Computed values

Crystal  Symmetry  Method  Result
monoclinic Cs<sub>2</sub>Cu<sub>2</sub>S<sub>4</sub>U  C2/m, monoclinic  r2SCAN+rVV10  m<sub>h</sub>* along b 0.64 m_0
Sr2Ca2P2O  I4/mmm  r2SCAN meta-GGA  hole effective mass m<sub>h</sub>* in the (001) plane 0.44 m_0; effective mass of holes in the c direction 4.5 m_0